Calculated properties

crystal & space group & case & functional & electron effective mass m* [m0] \\
\hline
AlInP$_{2}$ & P3m1, No. 156 & +1% uniaxial strain parallel to [1$\bar{1}$00] & PBEsol & 0.38 \\